Computed values

With r2SCAN, we obtain for YbFe<sub>6</sub>Ga<sub>6</sub> (#71) a calculated band gap in the presence of spin-orbit coupling of 0.00 eV.
With r2SCAN, we obtain for YMgPt<sub>2</sub>Ga<sub>4</sub> (#38) a calculated band gap in the presence of spin-orbit coupling of 0.00 eV.
With r2SCAN, we obtain for Mn2Pt9In (P4/mmm) an In NQCC (absolute value) of 26.7 MHz and a highest nuclear quadrupole resonance frequency of indium of 4.44 MHz.
Calculations on MgTiNiZn (#216) with r2SCAN yield a wavelength of the dip in R(λ) of 420 nm and a reflectance at the dip of 42 %.
With r2SCAN+rVV10, we obtain for ZnHCl (#14) an E_above_hull of 43 meV/atom, a cohesive energy of the solid of 2.45 eV/atom and a calculated density of 3.20 g/cm3.
Calculations on Ba<sub>2</sub>MnScS<sub>5</sub> (#36) with r2SCAN+rVV10 yield an n-type DOS effective mass of 3.9 m₀, a conduction band effective density of states N<sub>c</sub> at 300 K of 2e+20 cm⁻³, an energy distance to the next-lowest conduction band with the same spin orientation of 0.05 eV, an effective hole mass of 4.7 m₀, a density-of-states mass m<sub>d</sub>* for holes of 5.4 m₀ and an effective density of states in the valence band at 300 K of 3.1e+20 cm⁻³.
Calculations on Rb2TlPa3Se8 (Cm) with r2SCAN+rVV10 yield a Fermi-level DOS projected onto Tl 6s orbitals (per eV per Tl atom) of 0.001, a Fermi-level DOS projected onto Tl 6p orbitals (per eV per Tl atom) of 0.012, a Fermi-level DOS projected onto Pa 6d orbitals (per eV per Pa atom) of 0.062, a Fermi-level DOS projected onto Pa 5f orbitals (per eV per Pa atom) of 1.47 and a Fermi-level DOS projected onto Se 4p orbitals (per eV per Se atom) of 0.012.
With r2SCAN+rVV10, we obtain for RbPbSbBr6 (P312) a V<sub>zz</sub> at the Rb nucleus of 0.036 ×10²¹ V/m², an asymmetry parameter η of the Rb EFG tensor of 0.00, a Rb NQCC (absolute value) of 0.116 MHz, a highest nuclear quadrupole resonance frequency of rubidium of 0.058 MHz, a V<sub>zz</sub> at the Pb nucleus of 2.39 ×10²¹ V/m² and an asymmetry parameter η of the Pb EFG tensor of 0.00.
Calculations on TaNb<sub>15</sub> (#65) with r2SCAN yield an interband contribution to ε<sub>2</sub> at 3 eV of 19 and an interband contribution to ε<sub>2</sub> at 5 eV of 22.
With r2SCAN+rVV10, we obtain for RbLa2CuS4 (Cmcm) a calculated energy band gap of 1.28 eV.
Calculations on NiAu<sub>3</sub>As<sub>8</sub> (#148) with r2SCAN yield a shear elastic modulus of 47.3 GPa, an E-modulus of 124 GPa, a Poisson's ratio σ of 0.31, a calculated density of 9.05 g/cm3, a modulus of hydrostatic compression of 107 GPa and a universal elastic anisotropy index of 0.38.
Calculations on NiCr<sub>2</sub>O<sub>6</sub> (#2) with r2SCAN+U shifted to the HSE06 gap yield a static refractive index n(0) of 2.38, an electronic contribution to the dielectric constant of 5.65, a refractive index at 589 nm of 2.56, a double refraction at long wavelengths of 0.113, a birefringence at a wavelength of 589 nm of 0.090 and a direct absorption onset at α = 1 μm⁻¹ of 2.61 eV.